{"formula": "SiC", "sg": "F-43m", "case": "Si-site Ge impurity at the Lomer edge dislocation with C core, Burgers vector 1/2⟨110⟩, line along ⟨110⟩, glide plane (001), core structure: 5/7 ring, one defect per 12.3 Å of line", "xc": "DFT (r2SCAN)", "remark": "this method missed its lab check in Si; the crystal between the cell's cores is strongly sheared", "defect–dislocation interaction energy, attraction counted as positive, Fermi energy 0.34 eV above the valence band edge [eV]": 0.60, "defect–dislocation interaction energy, attraction counted as positive, Fermi energy 1.66 eV above the valence band edge [eV]": 0.60}
{"formula": "GaAs", "sg": "F-43m", "case": "interstitial Ni at the Ga core of the perfect 60° dislocation, Burgers vector 1/2⟨110⟩, line along ⟨110⟩, glide plane (111), core structure: glide set, with a 5/7 ring and a single period, one defect per 16.0 Å of line", "xc": "DFT (r2SCAN)", "remark": "this method missed its lab check in Si", "defect–dislocation interaction energy, attraction counted as positive, Fermi energy 0.16 eV above the valence band edge [eV]": 0.84, "defect–dislocation interaction energy, attraction counted as positive, Fermi energy 0.72 eV above the valence band edge [eV]": 0.85}